When the 180° DW on (100) in o-HfO₂ (Pca21) (with the tetragonal pattern reversed and the polar layers in register) is calculated with r2SCAN+rVV10, the average length of the bonds formed by Hf within a ferroelectric domain is 2.143 Å, the mean bond length dav of Hf in the domain-wall layer is 2.154 Å and the ⟨d(Hf)⟩, saddle point of wall motion is 2.144 Å.
When the 180° domain wall on (010) in polar orthorhombic (Pca21) Hf0.5Zr0.5O2 (with the tetragonal pattern reversed and the polar layers shifted by half a cell, cations ordered in planes that alternate along c, at -1% biaxial strain across the polar axis) is calculated with r2SCAN+rVV10, the average length of the bonds formed by Hf within a ferroelectric domain is 2.135 Å, the average length of the bonds formed by Zr within a ferroelectric domain is 2.150 Å, the mean bond length dav of Hf in the domain-wall layer is 2.136 Å, the mean bond length dav of Zr in the domain-wall layer is 2.151 Å, the ⟨d(Hf)⟩, saddle point of wall motion is 2.178 Å and the ⟨d(Zr)⟩, saddle point of wall motion is 2.190 Å.